crystal	method	O* coverage [ML]
oxygen on a monolayer of Ru on Pt(111), after 30 L of O2 at 400 K	kinetic Monte Carlo on r2SCAN (VASP)	0.46